Computed values

Q: What does revTPSS give for hexagonal Laves phase YOs₂?
A: The Os spin moment is 0.00 μB.